Simulation summary

Within LDA, defect chalcopyrite mercury gallium telluride is found to have a conduction-band effective mass of 0.26 m_0. SrMg2N2 (P-3m1) ((0001) plane strained biaxially by +1.6%, remaining dimensions unchanged) was studied in GGA-PBEsol, where its conduction-band effective mass equals 0.18 m_0. wurtzite boron nitride (+1.5% shear, axes [11-20] and [0001]) was studied in AM05, where its conduction-band effective mass equals 0.41 m_0. Within rSCAN, K2CdCl4 (I4/mmm) is found to have a conduction-band effective mass of 0.51 m_0. ordered Ga0.5Al0.5P (P-4m2) was studied in GGA-PBEsol (remark: doubtful), where its conduction-band effective mass equals 0.39 m_0. Within LDA, TiNiGe half-Heusler is found to have a conduction-band effective mass of 0.87 m_0. GeC (germanium carbide) (R-3m) (+2% uniaxial deformation along [1-100]) was studied in LDA (remark: doubtful), where its conduction-band effective mass equals 0.29 m_0. Within GGA-PBEsol, CdZnS2 (P-4m2) (on the lattice of CdZnSe2) is found to have a conduction-band effective mass of 0.11 m_0. RbNa3Br4 (Pm-3m) was studied in LDA, where its conduction-band effective mass equals 0.32 m_0. BeZnS2 (P3m1) was studied in MS2, where its conduction-band effective mass equals 0.47 m_0. cubic boron phosphide was studied in PBEsol+D3(BJ), where its conduction-band effective mass equals 0.30 m_0. In experiments on it, the electron mass is 0.67 m_e (zincblende, 300 K). Within GLLB-SC, B1 cesium fluoride is found to have a conduction-band effective mass of 0.44 m_0. Li3AgCl4 (Pm-3m) was studied in GGA-PBE, where its conduction-band effective mass equals 0.34 m_0. Na2HgSe2 (I4/mmm) was studied in GGA-PBE, where its conduction-band effective mass equals 0.26 m_0. rock-salt CaS (Fm-3m) (+1.5% biaxial strain in the (001) plane, other dimensions held) was studied in LDA (remark: doubtful), where its conduction-band effective mass equals 0.40 m_0. Within revPBE, 2H-aluminum nitride is found to have a conduction-band effective mass of 0.30 m_0. zircon-type LuVO4 (I41/amd) was studied in GGA-PBEsol, where its conduction-band effective mass equals 1.09 m_0. Within r²SCAN, In2AlP2As (I-4m2) is found to have a conduction-band effective mass of 0.11 m_0. Within PW91, T2-MgAl2C2 (pressure: 4 GPa) is found to have a conduction-band effective mass of 0.36 m_0. B2AsSb (R3m) (+1.5% axial strain along [0001] at fixed cross-section) was studied in mBJ, where its conduction-band effective mass equals 0.32 m_0. GaAl2N3 (I4/mmm) (+1% uniaxial deformation along [100]) was studied in GGA-PBEsol, where its conduction-band effective mass equals 0.45 m_0. Mg2TiO4 (Fd-3m) (on the lattice of Mg2SiO4) was studied in mBJ, where its conduction-band effective mass equals 3.17 m_0. wolframite indium tantalate (P2/c) (constrained to the YTaO4 lattice) was studied in LDA, where its conduction-band effective mass equals 1.08 m_0. Within MS2, GaB2P3 (I-4m2) is found to have a conduction-band effective mass of 0.33 m_0. CsK3I4 (Pm-3m) was studied in GGA-PBEsol, where its conduction-band effective mass equals 0.34 m_0. Within vdW-DF-cx, ordered ZnTe0.25Se0.75 (P-43m) is found to have a conduction-band effective mass of 0.09 m_0. wurtzite boron arsenide was studied in GGA-PBE, where its conduction-band effective mass equals 0.32 m_0. Within GLLB-SC, BaSb2O6 (P-31m) (on the lattice of SrSb2O6) is found to have a conduction-band effective mass of 0.50 m_0. ordered K1.25Na0.75S (P-43m) was studied in LDA, where its conduction-band effective mass equals 0.32 m_0. Within LDA+SOC, wurtzite Si0.5Ge0.5 (P63mc) (remark: doubtful: the gap is so narrow that the bands may be inverted) is found to have a conduction-band effective mass of 0.27 m_0. ordered Sc0.5Al0.5N (P-4m2) ((100) in-plane biaxial strain of -0.75%) was studied in LDA, where its conduction-band effective mass equals 0.61 m_0. Li3As (lithium arsenide) (Fm-3m) was studied in GGA-PBEsol, where its conduction-band effective mass equals 0.41 m_0.